Computed values

| crystal | symmetry | system | method | remark | result |
|---|---|---|---|---|---|
| aqueous conversion of [Si(C2H4NO2)2(OH)4]²⁻ (octahedral, singlet, ligand bound by 2 amine N) to [SiO(C2H4NO2)2(OH)2]²⁻ (trigonal bipyramidal, singlet, ligand bound by 2 amine N) | - | balanced by liquid water; ligand, in any protonation state: glycinate | PBE0-D3(BJ)/SMD//B3LYP-D4 with no outer waters | not checked against measurements | standard-state Gibbs free energy change (25 °C) -0.7 kJ mol⁻¹ |
| reaction Si(CH3)2(N(C(CH3)(NCH3))(CH3))* → Me-amd* + Si(CH3)2* on Ru(0001) | - | Me-amd: N,N'-dimethylacetamidinate | harmonic transition-state theory on rev-vdW-DF2 | this method missed its lab check on barriers | log10 kf(200 °C) in s⁻¹ 9.7; log10 kf(300 °C) in s⁻¹ 10.5; log10 kf(400 °C) in s⁻¹ 11.0; log10(k_rev/s⁻¹) at 300 °C, per site at unit coverages 6.6 |
| amorphous HfO2 surface bearing 6.7 OH groups per nm² | - | (cyclopentadienyl)tris(dimethylamido)hafnium adsorbed on a full inhibitor layer of ethanethiol (bound by EtSH + OH* → C2H5S* + H2O; 3.3 per nm²), 1.19 nm² periodic slab model | transition-state theory on HSE06-D3(BJ)//r²SCAN+rVV10 | not checked against measurements; one patch of a glass that a learned potential made; with estimated vibrations | Arrhenius E_des for intact molecular desorption at 250 °C 0.89 eV; common logarithm of k_des in s⁻¹ for the molecularly adsorbed species leaving intact at 150 °C 8.4; common logarithm of k_des in s⁻¹ for the molecularly adsorbed species leaving intact at 250 °C 10.5; common logarithm of k_des in s⁻¹ for the molecularly adsorbed species leaving intact at 350 °C 11.9 |
| gas-phase electron-impact dissociative ionization InH3(AsH3) + e⁻ → AsH3⁺ + InH3 + 2e⁻ | - | - | CCSD(T)//ωB97X-D3(BJ) | not checked against measurements | thermochemical onset at 0 K 10.00 eV |
| bare α-Al2O3(0001) | - | intact adsorbed SiH2(NEt2)2, coverage 0.73 per nm² | r²SCAN on r²SCAN+rVV10 geometries | partly dissociated, with a bond stretched by over 18% | ΔE_vac (adsorbate-covered minus adsorbate-free surface) -0.45 eV |
| a (100) superlattice of rutile TiO2 and SiO2 | - | 2 and 2 cation planes in turn, stress-free, space group Pmn21, the ideal rutile cell's axes | DFT-LDA | not checked against measurements; undoped rutile TiO2 comes out much too soft | polar displacement parallel to a averaged over titanium sites 0.000 Å; polar displacement parallel to b averaged over titanium sites 0.034 Å; mean Ti polar displacement ⟨uc⟩ 0.000 Å; ionic contribution to the polarization based on formal charges 5.5 μC cm⁻² |
| diamond cubic Si | Fd-3m | interstitial N, neutral, 1 unpaired electron, 1e20 defects/cm³ | HSE06 (partly with r²SCAN force constants) + T-matrix and Boltzmann transport | the same calculation in r2SCAN missed its lab check; leaves out scattering by the defect's spin or reorientation; from a small supercell, whose images affect the defect strongly | mean defect-induced phonon scattering rate at 1 THz 0.056 ns⁻¹; mean defect-induced phonon scattering rate at 1.5 THz 0.32 ns⁻¹; mean defect-induced phonon scattering rate at 2 THz 1.3 ns⁻¹; mean defect-induced phonon scattering rate at 3 THz 40 ns⁻¹; mean defect-induced phonon scattering rate at 4 THz 110 ns⁻¹; mean defect-induced phonon scattering rate at 6 THz 95 ns⁻¹ |
| amorphous Si3N4 surface with 4.3 NH2 nm⁻² and 4.3 NH nm⁻² | - | reaction [C6H5S]* + HfCp(NMe2)3 → NMe2* + [C6H5S]Hf(C5H5)(NMe2)2 (HfCp(NMe2)3 = (cyclopentadienyl)tris(dimethylamido)hafnium) at a full inhibitor layer of benzenethiol (bound by PhSH + NH2* → C6H5S* + NH3; 3.4 per nm²), 1.16 nm² periodic slab model | rev-vdW-DF2//r²SCAN+rVV10 | not checked against measurements; from a constrained structure, not a true saddle; its edge-sharing tetrahedra may be unusually reactive; one patch of a glass that a learned potential made; the slab has a lower form | TS energy relative to separated reactants 5.08 eV; activation barrier relative to the adsorbed state 5.74 eV |
| Pt(111)/wz-Al0.67Sc0.33N(0001)/Pt(111) heterostructure under short-circuit conditions | - | 8 cation planes thick, ordered alloy with zigzag chains of the rarer cation, fcc Pt strained to fit the film, abrupt single-domain model, with 1/3 H added for each outermost cation at its top interface | RPBE on r²SCAN+rVV10 geometries | not checked against measurements; such voltages were far off in lab checks, mostly with the wrong sign | (φn^top − φn^bottom)/e at zero displacement field 0.04 V |
| clean Ge(001)-2×1 at an in-plane strain of +1.5% | - | reaction SiH2Cl2(g) → SiH2Cl* + Cl* (dissociative adsorption; the two halves go to facing atoms of two dimer rows) at whichever two nearby dimer atoms give the lowest path (bare Ge and bare Ge), 2.64 nm² simulation cell | r²SCAN+rVV10 | not checked against measurements | ΔE_ads before reaction (negative if bound) -0.55 eV; reaction energy from separated reactants to product -1.20 eV; energy of reaction from isolated reactants to product, at the best site identified -1.56 eV |
| amorphous Hf2Si2O5N2 | - | reaction Si-O + HF → Si-F + H-O of one molecule with one Si-O bond, at the bond with the lowest transition state found | rev-vdW-DF2 on r²SCAN+rVV10 geometries | barely checked against measurements; a learned potential made the glass; probably about 0.2 eV too low, to judge by coupled cluster on molecules; the search is unsure in glasses with a metal; the molecule may have easier ways to react; the attacked bond doesn't fully break; includes the molecule's move from another atom, where it may react more easily | transition-state energy above the molecule's lowest state beside the bond 0.08 eV |
| dissociative electron attachment to gas-phase CF3SH producing CF3⁻ and SH | - | parent molecule: trifluoromethanethiol | ωB97M-V//ωB97X-D3(BJ) | not checked against measurements | thermochemical onset at 0 K 1.52 eV |